Simulation summary

r2SCAN ΔSCF on r2SCAN+rVV10 geometries predicts that a surface Ti atom (bonded to H and 8 Si; level with the adsorbate-free surface's top heavy atom) beside intact adsorbed SiH3(NiPr2) on clean C54 TiSi2(001) surface (areal coverage of 0.64 per square nanometer) (remark: its lab check passed, but had no case like this; the thin slab distorts; the surface is metastable, as it has a lower form; a bond of the surface opens) has a Ti 2p3/2 chemical shift referenced to the substrate's own Ti 2p3/2 line of 0.46 eV, an initial-state contribution to the substrate-referenced titanium 2p3/2 binding-energy shift of 0.69 eV and a final-state (screening) contribution to the Ti 2p3/2 binding energy shift from the substrate line of -0.23 eV.